Calculated properties

4H-silicon carbide, aluminum incorporated on the silicon sublattice (AlSi), at the h site of Si, total magnetic moment 1 μ_B for q = 0 and 0 μ_B for q = -1
functional: HSE06
remark: from an extrapolated curve; such barriers missed their lab check, and real ones can be far lower
Marcus barrier for hole capture in charge state -1: 0.00 eV

3-atom niobium nucleus on the clean NiAl(110) surface, energetically best mounded or standing shape
functional: r2SCAN+rVV10
minimum intra-cluster Nb-Nb bond length: 2.21 Å
d_min to surface Ni: 2.48 Å
total Bader charge of the cluster: 0.69 e
Hirshfeld-partitioned net spin moment on the supported cluster: 0.6 μ_B
cluster–substrate binding energy excluding the relaxation of the detached cluster (positive = bound): 6.91 eV

uncovered (111) face of iridium, band of the antisymmetric deformation of CH3 bonded to N (the lower in wavenumber of 2 such; one mode per cell) at the reacting site after the step SiMe3* → SiMe2* + Me* (earlier: SiMe3(NMe2) dissociates at its bond to NMe2), computational cell 1.0 nm² in area
functional: rev-vdW-DF2
remark: such values missed their lab check in r2SCAN+rVV10; the product may have lower forms
ω_harm: 1343 cm⁻¹

freestanding (110)-oriented film of TiO2 in the α-PbO2 structure (Pbcn, 4 cation layers thick), 2 adsorbed H2O per face per 35 Å² surface unit cell, indices based on a 4.5 × 5.5 × 4.9 Å unit cell
functional: r2SCAN+rVV10
remark: the same calculation in HSE06 missed its lab check; sensitive to the arrangement of H; the k-mesh can miss a band edge
E_vac − E_VBM(bulk) averaged over both surfaces: 7.83 eV

beta-gallium oxide (space group C2/m), hydrogen–carbon defect pair (H_i–C_O), O site, CN = 3 (Ga), d_avg = 1.91 Å, M = 1 μB (q = 0), 0 μB (q = -1)
functional: HSE06
remark: one charge is never the lowest (negative U); the host also self-traps holes; such values missed their lab check
emission linewidth at 0 K for hole capture by the -1 charge state: 0.53 eV

monoclinic hafnium oxide (space group P2_1/c), copper–strontium defect pair (Cu_i–Sr_Hf), charge -1, atom: Sr with 7 O at 2.27 to 2.47 Å, part of the defect
functional: r2SCAN
net Bader charge on Sr in the ground state: 1.57 e

uncovered (0001) face of ruthenium, band of the symmetric W-F stretch of F bonded to W (one mode per cell) at the reacting site before the step WF4* → WF3* + F* (earlier: WF6 dissociates at its bond to F, then the fragment gives F to the face), computational cell 1.0 nm² in area
functional: r2SCAN+rVV10
remark: such values missed their lab check in r2SCAN+rVV10
ω_harm: 694 cm⁻¹

MgF2(110), reaction Mg* + 2 F* + 2 PEt3(g) → Mg vacancy + MgF2(PEt3)2(g) at a top Mg atom (originally bonded to 5 F), 1.58 nm² cell
functional: ωB97M-V//r2SCAN+rVV10
remark: not checked against measurements
overall energy of reaction per atom etched: 3.91 eV